DFT results

## a-Si₂N₂O (NH₂: 1.7 nm⁻², OH: 3.4 nm⁻², NH: 3.4 nm⁻²), reaction O-[C3H9Si]* + Hf(NMe2)4 → O-Hf(NMe2)3* + [C3H9Si]NMe2 (Hf(NMe2)4 = tetrakis(dimethylamido)hafnium) at a full inhibitor layer of (dimethylamino)trimethylsilane (bound by SiMe3(NMe2) + H* → SiC3H9* + C2H7N; 2.5 per nm²), less one molecule per cell,, lateral cell area 1.18 nm², under 10 Pa of gas
transition-state theory on ωB97M-V//r2SCAN+rVV10 results
remark: not checked against measurements; from a constrained structure, not a true saddle; its edge-sharing tetrahedra may be unusually reactive; one patch of a glass that a learned potential made; the slab has a lower form; with estimated vibrations
log10 of the rate constant from the adsorbed state in s⁻¹ at 250 °C: -14.4

## NH₂/H-terminated Si(100)-(2×1) (one of each per dimer, all NH₂ on the same side of the dimer row), reaction Si-H* + Hf(MeCp)2Me(OMe) → Si-Hf(MeCp)2(OMe)* + CH4 (Hf(MeCp)2Me(OMe) = methoxo(methyl)bis(methylcyclopentadienyl)hafnium), lateral cell area 1.18 nm², under 10 Pa of gas
transition-state theory on ωB97M-V//r2SCAN+rVV10 results
remark: r2SCAN+rVV10 missed its lab check on sticking probabilities; crowded by its periodic images; with estimated vibrations
log10 of the rate constant from the adsorbed state in s⁻¹ at 250 °C: -5.2

## clean W(110) surface, reaction [C7H5O2]* + HfCl4 → Cl* + [C7H5O2]HfCl3* at a full inhibitor layer of benzoic acid (bound by PhCOOH → C7H5O2* + ½ H2; 2.0 per nm²), lateral cell area 1.48 nm², under 10 Pa of gas
transition-state theory on optB88-vdW//r2SCAN+rVV10 results
remark: not checked against measurements; a higher saddle may lie on the way; from a constrained structure, not a true saddle; the constraint may raise the top; with estimated vibrations
log10 of the rate constant from the adsorbed state in s⁻¹ at 250 °C: 7.3

## hydroxylated rutile SnO₂(110), with 4.7 terminal OH and 4.7 bridging OH per nm², reaction O-[C3H9Si]* + MoCl5 → O-MoCl4* + [C3H9Si]Cl at a full inhibitor layer of (dimethylamino)trimethylsilane (bound by SiMe3(NMe2) + H* → SiC3H9* + C2H7N; 2.3 per nm²), lateral cell area 1.29 nm², under 10 Pa of gas
transition-state theory on optB88-vdW//r2SCAN+rVV10 results
remark: not checked against measurements; from a constrained structure, not a true saddle; sensitive to the slab's thickness; with estimated vibrations
log10 of the rate constant from the adsorbed state in s⁻¹ at 400 °C: -11.2